First-principles data

HSE predicts that In2VO5 (Cmcm) has a net spin moment of 0.12 Bohr magnetons per atom.
r²SCAN gives the (100) face of tetragonal ScAsTe (P4/nmm, No. 129) (5.8 Å thick) a density of states within about 0.2 eV of the Fermi energy of 0.597 states/eV per atom.
r²SCAN predicts that the (110) surface of MgYAuCu (F-43m) (4.7 Å film) has a surface energy of 1.07 J/m2.
r²SCAN gives trigonal Mg₃Cd₃Se₂Te₄ (P3m1, No. 156) a cell parameter a of 4.490 Å and a c of 21.96 Å.
GGA-PBEsol gives tetragonal IrRh₈ (I4/mmm, No. 139) an E_form of -0.01 eV per atom.
SCAN+rVV10 predicts that the neutral krypton interstitial in tetragonal Mg₃Si₂ (P4/mbm, No. 127) (40 atoms per supercell) has a density of states within about 0.4 eV of the Fermi energy of 0.270 states/eV per atom.
r²SCAN predicts that a slab cut parallel to the (001) plane of Ag₈Cu (~11 Å thick ({311} of the parent cubic lattice)) has a work function Φ of 4.22 eV.
r²SCAN gives the (001) surface of CaNiGa2 (Cmcm) (17.2 Å film) an average nearest-neighbour interatomic distance of 2.506 Å, a film thickness t from the outermost nuclear positions of 16.19 Å and a shortest nearest-neighbor distance of 2.363 Å.
r²SCAN predicts that the (001) face of tetragonal TiNb₄C₄ (I4/m, No. 87) (4.4 Å thick) (remark: doubtful) has a work function Φ of 3.35 eV.
optB88-vdW predicts that the neutral hydrogen interstitial in hexagonal CaCuSb (P6₃/mmc, No. 194) (24 atoms per supercell) (remark: doubtful: the average over energy may be far from the value at the Fermi level itself, and can even change the other way) has a density of states within about 0.4 eV of the Fermi energy of 0.177 states/eV per atom.
HSE predicts that monoclinic Cu₆Pd₂Sn₃ (C2/m, No. 12) has an E_form of -0.21 eV per atom.
HSE gives a neutral chlorine interstitial in triclinic La₄InCl₅ (P1̄, No. 2) (30 atoms per supercell) a density of states within about 0.4 eV of the Fermi energy of 0.307 states/eV per atom.
rVV10 gives I substituting for Se (site 2 of 3) in Ga8Te4Se3S (P1) (1 in 6) a theoretical energy separation between the highest filled and lowest empty states of 0.000 eV.
GGA-PBEsol gives the (100) surface of Cs3ReO4 (I-42m) (16.8 Å film) an ionization energy of 2.93 eV.
HSE gives cinnabar-phase CdTe a theoretical largest energy gap near the Fermi level of 0.860 eV and a theoretical energy separation between the highest filled and lowest empty states of 0.860 eV. Experiment gives CdTe (F-43m) a band gap of 1.47 eV (direct).
r²SCAN predicts that neutral lanthanum on the hafnium site in tetragonal LaHfRh₂ (P4/mmm, No. 123) (32 atoms per supercell) has a density of states within about 0.4 eV of the Fermi energy of 0.726 states/eV per atom.
HSE predicts that the (100) face of orthorhombic Ca₂HfO₄ (Pbam, No. 55) (8.5 Å thick) has an ionization energy of 6.51 eV.
r²SCAN gives Bi substituting for Ru in RuO2 (Pa-3) (1 in 8) a density of states within about 0.4 eV of the Fermi energy of 0.561 states/eV per atom.
HSE gives the (100) face of orthorhombic ordered CdS₀.₄Se₀.₆ (Imm2, No. 44) (6.3 Å thick) a theoretical lowest direct bandgap of 2.490 eV.
HISS gives the (112̄0) face of rhombohedral Sc₂C (R3̄m, No. 166) (13.2 Å thick) (remark: doubtful: it includes the strain energy of another functional's geometry) a surface energy of 2.09 J/m2.
HSE gives tetragonal ordered Li₂RhAl₀.₅Ga₀.₅ (P4̄m2, No. 115) a theoretical bandgap of 0.00 eV.
SCAN+rVV10 gives CsTiTeSe (Cc) an average volume per atom of 37.9 Å³/atom.
MACE-MPA-0 (machine-learned potential) predicts that Hf substituting for Zr in ZrTa2SiC4 (P3m1) (1 in 4) has a substitution energy E_sub of -0.01 eV.
GGA-PBEsol predicts that orthorhombic TiV₃ (Cmcm, No. 63) has an E_form of 0.06 eV per atom.
r²SCAN predicts that the (101̄0) face of trigonal CoAuCu₄Sn₆ (P3̄m1, No. 164) (10.6 Å thick) has a work function Φ of 4.39 eV.
MS-PBEl predicts that the (110) surface of MoIr2Al (P4/mmm) (8.0 Å film) has a work function Φ of 4.75 eV.
TM predicts that mercury substituting for indium in Bi2Te3-type In₂Te₃ (1/14 substitution) (remark: doubtful: it includes the strain energy of another functional's geometry) has a substitution energy E_sub of 0.92 eV.
r²SCAN+rVV10 predicts that a neutral Zr-on-Cu antisite in ZrNi4Cu (F-43m) (24-atom cell, from the pure elements) has an E_form of -0.44 eV.
r²SCAN-L predicts that a neutral copper monovacancy (next to 4 Cu, 4 Mo and 4 Pt) in tetragonal Mo₃Pt₂Cu₃ (P4̄m2, No. 115) (vs. pure elements, 32 atoms/cell) (remark: doubtful: it includes the strain energy of another functional's geometry) has an E_form of 1.07 eV.
PBEsol+DMFT gives the (101) face of tetragonal Mg₂TiAu₃ (P4/mmm, No. 123) (12.1 Å thick) a largest long-lived d-shell local moment in the paramagnetic state of 0.839 μ_B, a largest instantaneous d-electron local moment of 1.792 μ_B and an effective mass enhancement of 1.608.
HSE12s predicts that phosphorus substituting for sulfur (site 3 of 3) in monoclinic ordered SnS₀.₇₅Se₀.₇₅Te₀.₅ (Pm, No. 6) (1/6 substitution) has a density of states within about 0.4 eV of the Fermi energy of 0.150 states/eV per atom.
r²SCAN predicts that Sr substituting for Ca in CaRu2P2 (I4/mmm) (1 in 5) has a substitution energy E_sub of 0.20 eV.